DFT results

r2SCAN+rVV10 predicts that HNMe2 adsorbed on Si(111), with one OH on each top Si atom (0.87 intact molecules per nm²) (remark: an idealized termination) has an adsorption-induced change in vacuum level, ΔE_vac of -0.31 eV.